- SnGa₂In₈ in C2/m: r2SCAN interband contribution to ε_2 at 0.5 eV 222, interband contribution to ε_2 at 0.75 eV 127, interband contribution to ε_2 at 1 eV 81, interband contribution to ε_2 at 1.25 eV 51, interband contribution to ε_2 at 1.5 eV 35, interband contribution to ε_2 at 2 eV 17
- Ga₅Co₂La in Immm: r2SCAN plasma energy 3.15 eV, r.m.s. Fermi speed 3.58 ×10⁵ m/s, figure of merit ρ_0λ 19.1 ×10⁻¹⁶ Ω m², smallest intraband plasma frequency 2.76 eV, Drude plasma energy (maximum over directions) 3.33 eV, ρ × λ (best axis) 16.8 ×10⁻¹⁶ Ω m²
- Ir₇Mg₄Si₆ in Im3̄m: r2SCAN plasma energy 2.70 eV, r.m.s. Fermi speed 3.13 ×10⁵ m/s, figure of merit ρ_0λ 23.8 ×10⁻¹⁶ Ω m²
- Sc₈Si₃Te₄Se in R3̄m: r2SCAN atomic volume 23 Å3/atom
- AuCuMg₂Sb₂ in Pm: r2SCAN ΔE_f -0.4 eV atom⁻¹
- Ca2Y2Pd3 in R-3m: r2SCAN interband contribution to ε_2 at 3 eV 5.0, interband contribution to ε_2 at 5 eV 5.9
- Ba3CdSb2O9 in P-3m1: r2SCAN ΔE_f -2.3 eV atom⁻¹
- scheelite-type VYO₄ in I4₁/a: r2SCAN bulk modulus divided by modulus of rigidity 2.42, compressional wave velocity 7.10 km s⁻¹, S-wave velocity V_S 3.67 km s⁻¹, Debye velocity 4.11 km s⁻¹, Debye temperature θ_D 537 K, κ_L,min 1.5 W/(m·K)
- Ir₈La₃Sr in R3m: r2SCAN atomic volume 19 Å3/atom
- InAg₃ in I4/mmm: r2SCAN bulk elastic modulus 92 GPa
- C3H6BiI2NS2 in C2/c: r2SCAN+rVV10 rigidity modulus 4.8 GPa, Young's modulus E 12.6 GPa, Poisson's ratio σ 0.31, crystallographic density D_x 3.63 g/cm3, modulus of hydrostatic compression 10.4 GPa, Ranganathan–Ostoja-Starzewski anisotropy index 1.6
- AuYLa₂ in Imm2: r2SCAN electron occupation of the 5d subshell per lanthanum atom 2.3, centre of gravity of the occupied La 5d states with respect to the Fermi energy -1.17 eV, electron occupation of the 4f subshell per lanthanum atom 0.1, centre of gravity of the occupied La 4f states with respect to the Fermi energy -0.96 eV, electron occupation of the 4d subshell per yttrium atom 1.9, centre of gravity of the occupied Y 4d states with respect to the Fermi energy -1.18 eV
- Rb₃IO₄ in Imm2: r2SCAN shifted to the HSE06 gap direct-transition absorption onset at α = 1 × 10⁴ cm⁻¹ 3.61 eV, calculated optical absorption onset relative to E_g 0.04 eV, direct-transition absorption onset at α = 10 × 10⁴ cm⁻¹ 4.51 eV, direct-transition absorption coefficient α(589 nm) 0.00 per μm, maximum theoretical PV efficiency for a 0.5-micrometer-thick absorber (direct absorption only) 0.8 %
- ScY₃Ca₄Te₈ in R3̄m: r2SCAN+rVV10 maximum ρλ over the transport axes 35.1 ×10⁻¹⁶ Ω m², transport spin polarisation -8 %
- Ga₂₁Ni₁₀Ho₄ in C2/m: r2SCAN DOS at the Fermi level 0.28 per eV per atom
- Ti₃CrLa₃O₁₂ in P1: r2SCAN+U principal component of the electric field gradient at the chromium site -0.141 ×10²¹ V/m², asymmetry parameter of the electric field gradient at Cr 0.74, Cr NQCC (absolute value) 0.512 MHz, max. NQR freq. (Cr) 0.279 MHz
- In₂ScSr in Pmma: r2SCAN ΔE_f -0.5 eV atom⁻¹
- EuY2F8 in Cm: r2SCAN shifted to the HSE06 gap direct-transition absorption onset at α = 1 × 10⁴ cm⁻¹ 4.30 eV, calculated optical absorption onset relative to E_g 0.37 eV, direct-transition absorption onset at α = 10 × 10⁴ cm⁻¹ 11.39 eV, direct-transition absorption coefficient α(589 nm) 0.00 per μm, maximum theoretical PV efficiency for a 0.5-micrometer-thick absorber (direct absorption only) 0.0 %
- C₄H₇KO₆ in Cc: r2SCAN+rVV10 shifted to the HSE06 gap direct-transition absorption onset at α = 1 × 10⁴ cm⁻¹ 6.48 eV, calculated optical absorption onset relative to E_g 0.13 eV, direct-transition absorption onset at α = 10 × 10⁴ cm⁻¹ 6.65 eV, direct-transition absorption coefficient α(589 nm) 0.00 per μm, maximum theoretical PV efficiency for a 0.5-micrometer-thick absorber (direct absorption only) 0.0 %
- Th₂B₂C₃ in Pnnm: r2SCAN ε_1 at 633 nm 10, imaginary part of the dielectric function at 633 nm 9.6
- Mn5C2 in C2/c: r2SCAN DOS at the Fermi level 0.37 per eV per atom
- AgCu₃Sc₂ in P4mm: r2SCAN (remark: metallic, and in good metals electrons carry most of the heat) bulk modulus divided by modulus of rigidity 2.47, compressional wave velocity 4.94 km s⁻¹, S-wave velocity V_S 2.53 km s⁻¹, Debye velocity 2.84 km s⁻¹, Debye temperature θ_D 337 K, κ_L,min 0.88 W/(m·K)
- Zn₂La₃Ca in Pmc2₁: r2SCAN atomic volume 30 Å3/atom
- Na4Np3TaN8 in R-3m: r2SCAN closest Ta–N contact distance 2.15 angstrom, closest Np–N contact distance 2.22 angstrom, closest Na–N contact distance 2.60 angstrom
- Ru₅VTa₆ in Cmmm: r2SCAN DOS at the Fermi level 0.66 per eV per atom
- MgNiCoF6 in P-31c: r2SCAN+U formation energy relative to the convex hull 40 meV atom⁻¹, crystallographic density D_x 4.30 g/cm3
- Ta in Pm-3n: r2SCAN (remark: metallic, and in good metals electrons carry most of the heat) Wiedemann–Franz estimate of κ_e at T = 300 K 8.9 W/(m·K), bulk modulus divided by modulus of rigidity 2.95, compressional wave velocity 4.29 km s⁻¹, S-wave velocity V_S 2.07 km s⁻¹, Debye velocity 2.33 km s⁻¹, Debye temperature θ_D 263 K, κ_L,min 0.67 W/(m·K); vs experiment: Ta (Im-3m): longitudinal speed of sound 4159 m/s (293 K), transverse speed of sound 2040 m/s (polycrystal); Ta (phase not stated): Debye temperature 240 K (low-temperature limit, approximate)
- C₈H₂₀N₂₂O₆ in P1̄: r2SCAN + spin-orbit coupling spin splitting ΔE_VB 0.00 meV, valence-band spin-splitting constant 0.00 eV Å, energy separation of the spin-split conduction bands 0.00 meV, coefficient α of the linear-in-k spin splitting in the conduction band 0.00 eV Å
- C12H15N2O4Re in P-1: r2SCAN+rVV10 atomic volume 10 Å3/atom
- Ca3Pt2 in P-3m1: r2SCAN interband contribution to ε_2 at 3 eV 13, interband contribution to ε_2 at 5 eV 4.8
- K3LaTb2Se6 in C2/m: r2SCAN+rVV10 (remark: 4f levels left out) formation energy relative to the convex hull 5 meV atom⁻¹, crystallographic density D_x 4.88 g/cm3
- Cr₄MgSe₈ in F4̄3m: r2SCAN calculated bandgap energy 0.0 eV